Crystal & Theory & Remark & out-of-plane static dielectric constant of the film \\
\hline
La$_2$SiO$_5$(010) on top of Mo(100) & r2SCAN+rVV10 & this method missed its lab check & 14.7 \\
ScAlN$_2$(100) on top of Au(111) & r2SCAN+rVV10 & carriers leaked into the film; this method missed its lab check & 10.5 \\
cubic ZrO$_2$(111) (distorted by relaxation) on top of Ru(0001) & r2SCAN+rVV10 & it rests on a soft mode; this method missed its lab check & 35.9 \\
c-BN(110) on top of Mo(110) & r2SCAN+rVV10 & this method missed its lab check & 7.14 \\
cubic ZrO$_2$(110) on top of bcc W(110) & r2SCAN+rVV10 & it rests on a soft mode; this method missed its lab check & 37.4 \\
Fm-3m ZrO2(110) on Fm-3m Ni(110) & r2SCAN+rVV10 & it rests on a soft mode; this method missed its lab check & 36.7 \\
Ca(OH)$_2$(0001) on top of Fe(111) & r2SCAN+rVV10 & this method missed its lab check & 4.31 \\
Pnma SrHfO3(010) on Fm-3m Cu(100) & r2SCAN+rVV10 & this method missed its lab check & 28.5 \\
P-3m1 La2O3(0001) on Im-3m Mo(111) & r2SCAN+rVV10 & this method missed its lab check & 25.1 \\
HfSiO$_4$(110) on top of WC(10$\bar{1}$1) & r2SCAN+rVV10 & this method missed its lab check & 11.4 \\
LaOCl(001) on top of Pd(100) & r2SCAN+rVV10 & this method missed its lab check & 10.5 \\
cubic LaAlO$_3$(110) (distorted by relaxation) on top of SrRuO$_3$(100) & r2SCAN+rVV10 & this method missed its lab check & 27.1 \\
hexagonal Si$_3$N$_4$(0001) on top of WSi$_2$(110) & r2SCAN+rVV10 & this method missed its lab check & 7.77 \\
P31c Si3N4(10-10) on Im-3m Mo(110) & r2SCAN+rVV10 & this method missed its lab check & 7.84 \\
Ta$_2$O$_5$(100) on top of WC(11$\bar{2}$0) & r2SCAN+rVV10 & this method missed its lab check & 28.1 \\
Si$_2$N$_2$O(010) on top of phosphorene, which rearranged & r2SCAN+rVV10 & this method missed its lab check & 6.14 \\
Pm-3m LaAlO3(110), distorted by relaxation, on Fm-3m Pt(110) & r2SCAN+rVV10 & this method missed its lab check & 29.7 \\
triclinic HfZrO$_4$(001) on top of TaC(100) & r2SCAN+rVV10 & this method missed its lab check & 15.4 \\
ferroelectric orthorhombic HfO$_2$(100) on top of ZrN(100) & r2SCAN+rVV10 & this method missed its lab check & 18.6 \\
Fm-3m SrF2(111) on monolayer WS2 & r2SCAN+rVV10 & this method missed its lab check & 6.40 \\
ferroelectric orthorhombic ZrO$_2$(110) on top of Pt(111) & r2SCAN+rVV10 & this method missed its lab check & 24.3 \\
MgF$_2$(110) on top of δ-NbN(100) & r2SCAN+rVV10 & this method missed its lab check & 5.39 \\
ScAl$_3$N$_4$(010) on top of tetragonal MoO$_2$(101) & r2SCAN+rVV10 & this method missed its lab check & 9.16 \\
YF$_3$(010) on top of TiC(100) & r2SCAN+rVV10 & this method missed its lab check & 8.95 \\